Simulation summary

| compound | symmetry | theory | remark | mixing energy relative to Fe₂Pt₄Ni₃ and Co₂Pt₄Ni₃ in the C2/m structure [meV atom⁻¹] |
|---|---|---|---|---|
| FeCoPt4Ni3 | Cm | DFT-r2SCAN | doubtful: it includes the strain energy of another functional's geometry | 0.383 |